Simulation summary

Experimentally, InN (F-43m) has a density of 6.97 g/cm³ (cubic, X-ray). Experimentally, InN (P63mc) has a cohesive energy of 3.86 eV per atom (heats of formation). According to r2SCAN meta-GGA, cubic InN has a ρ of 6.85 g/cm^3, a formation energy with respect to competing phases of 13 meV per atom, an E_coh per atom of 3.68 eV atom⁻¹ and a density of states at the Fermi level of 0.00 per eV per atom. In experiments on CNb2Sn (P63/mmc), the density is 8.4 g/cm³. At the r2SCAN meta-GGA level, CNb₂Sn MAX phase shows a ρ of 8.26 g/cm^3, a formation energy with respect to competing phases of -34 meV per atom, an E_coh per atom of 6.40 eV atom⁻¹ and a density of states at the Fermi level of 0.41 per eV per atom.